intermetallic Ca₂ZnSn (Amm2) by PET-OMAD-S (machine-learned potential) => volume 27.0 Å³/atom